LiNbS3 (lithium niobium sulfide) (space group R-3c) was studied in PBE, where its formation energy from the elements equals -0.91 eV per atom. Sr2HfNbO6 (strontium hafnium niobium oxide) (space group P4/m) was studied in MACE-MPA-0 (machine-learned potential), where its formation energy from the elements equals -3.21 eV per atom. ordered W0.8Mo0.2C (space group Cm) was studied in MACE-MPA-0 (machine-learned potential), where its formation energy from the elements equals -0.11 eV per atom. In2BAsSb2 (space group Pm) was studied in PBEsol+D3(BJ) (remark: doubtful: it includes the strain energy of another functional's geometry), where its formation energy from the elements equals 0.27 eV per atom.